Calculated properties

Compound, Symmetry, Functional, Result
CdAsP, I212121, r²SCAN shifted to the HSE06 gap, long-wavelength refractive index 3.29; electronic dielectric constant 10.8; index of refraction at 589 nm 4.11; long-wavelength birefringence 0.256; birefringence at 589 nm 0.465; optical absorption edge at 1 μm⁻¹ (direct transitions only) 2.01 eV
PbCu2(TeO3)2Cl2, P21, r²SCAN shifted to the HSE06 gap, long-wavelength refractive index 2.05; electronic dielectric constant 4.20; index of refraction at 589 nm 2.11; long-wavelength birefringence 0.036; birefringence at 589 nm 0.042; νd 20
NaFeF3, Cmcm, r²SCAN+U shifted to the HSE06 gap, long-wavelength refractive index 1.48; electronic dielectric constant 2.20; index of refraction at 589 nm 1.49; long-wavelength birefringence 0.009; birefringence at 589 nm 0.010; νd 64
SrN2, P42/mnm, r²SCAN shifted to the HSE06 gap, long-wavelength refractive index 2.68; electronic dielectric constant 7.17; index of refraction at 589 nm 3.88; long-wavelength birefringence 0.105; birefringence at 589 nm 1.029; optical absorption edge at 1 μm⁻¹ (direct transitions only) 1.49 eV